Simulation summary

Task: estimate the LAK on r2SCAN geometries result for a Ga atom (bonded to 4 O; 3.75 Å from the defect) at an O vacancy holding two H (charge +2; as one H on metal and a hydroxyl; the missing O was bonded to 2 In and 1 Zn; nearest metals In at 1.9 Å, Zn at 2.3 Å, In at 2.6 Å, Ga at 2.9 Å and Ga at 3.3 Å) in amorphous In-Ga-Zn oxide (In:Ga:Zn = 3:2:1) (remark: such values missed their lab check; a learned potential made the glass).
Answer: quadrupole coupling C_Q of ⁷¹Ga 29.3 MHz

Task: estimate the r2SCAN-D4/SMD//B3LYP-D4 result for the cleavage of the Si–Si bond in the Si cluster model SiH$_2$(OH)-SiF$_3$ by aqueous HF$_2$⁻ (3 further explicit waters, etchant at 1 mol/L, associative path) (remark: this method missed its lab check).
Answer: Gibbs energy barrier at 25 °C (largest rise from the reactants or any minimum reached first) 26.0 kJ/mol and log10 of the Eyring rate per bond in s⁻¹ (25 °C, 1 mol/L of etchant) 8.2

Q: What does LC-ωPBE-D3(BJ)/SMD//B3LYP-D4 give for the HF + SnH$_3$(GeH$_3$) reaction yielding GeH$_3$F + SnH$_4$ in water (undissociated molecules at 1 mol/L in pure water, no explicit solvent) (remark: checked against only a few measurements; the continuum hydrates HF too weakly)?
A: The Gibbs energy of reaction at 25 °C is -12.1 kJ/mol.

Task: estimate the r2SCAN ΔSCF result for a N vacancy next to substitutional S on the N site in α-gallium(III) nitride (charge 0, atom: S with 4 Ga at 2.26 to 2.40 Å, part of the defect) (remark: such values missed their lab check, which had only other elements).
Answer: core-level S 2p binding-energy shift (relative to S on N's site at charge +1) -0.48 eV, initial-state part of the S 2p shift (relative to S on N's site at charge +1) -0.36 eV and final-state (screening) part of the S 2p shift (relative to S on N's site at charge +1) -0.12 eV